Simulation summary

formula & space group & theory & remark & enthalpy of formation [eV atom⁻¹] \\
\hline
PdAg & Pmmn & HSE06 & - & -0.10 \\
Pt-Al compound Pt5Al & Cmmm, No. 65 & r²SCAN+rVV10 & doubtful: it includes the strain energy of another functional's geometry & -0.48 \\
Ti2MoS5Se & Cm, No. 8 & r²SCAN+D3(BJ) & - & -1.21 \\
cubic barium metastannate & - & PBEsol & - & -2.30 \\
Hg3SSeTe & Cm & mBEEF & - & -0.20 \\
Mg2Zn2SeTe3 & Cm & PBEsol & - & -0.67 \\
Cu-In-Sn compound CuInSn & Ima2, No. 46 & r2SCAN & - & 0.06 \\
sodium strontium lanthanum sulfide (NaSr2LaS4) & P2/m, No. 10 & PBEsol & - & -2.02 \\
Cs2Ge2O3 & R-3m, No. 166 & PBEsol & - & -1.47 \\
Cu2InAlSeS3 & P1, No. 1 & r²SCAN+rVV10+SOC & - & -0.80 \\
SnZnSeTe & Pmn2_1, No. 31 & rVV10 & - & -0.34 \\
Nd2W2O9 & P-1 & r2SCAN & doubtful: it includes the strain energy of another functional's geometry & -2.99 \\
Ta-Cu-Ga compound TaCu2Ga3 & P4/mmm, No. 123 & PBEsol & - & -0.06 \\
WV3Si3Ge & Pm, No. 6 & HSE06 & doubtful: it includes the strain energy of another functional's geometry & -0.22 \\
calcium niobium phosphide (CaNbP2) & R-3m, No. 166 & r²SCAN+SOC & - & -1.09 \\
copper aluminum selenide (CuAlSe2) & P4_2/m, No. 84 & LDA & - & -0.39 \\
InGa2AlP4 & I-4 & LDA & - & -0.42 \\
Hg2Zn3Se4Te & R3m, No. 160 & r²SCAN+D3(BJ) & - & -0.50 \\
La-Ag-Zn compound LaAgZn2 & R3m, No. 160 & vdW-DF-C09 & - & -0.21 \\
Mo3S3Se2Te & P3m1, No. 156 & rVV10 & - & -0.68 \\
HRhS2 & Pmn2_1, No. 31 & PET-OMAD-S+D3(BJ) (machine-learned potential) & - & -0.46 \\
Rb2AgAuTe2 & P-6m2 & optB88-vdW & - & -0.69 \\
molybdenum zinc carbide (Mo2Zn2C) & P6_3/mmc, No. 194 & HSE06 & doubtful: it includes the strain energy of another functional's geometry & 0.08 \\
ZrVSb & I4/mmm & PET-OMat-S (machine-learned potential) & - & -0.44 \\